Within r2SCAN+rVV10, the TiSi2(010) [Cmcm]/tetragonal ZnP2(001) interface (remark: this method failed a lab check: work of separation) is found to have a work of separation of 1.66 J/m².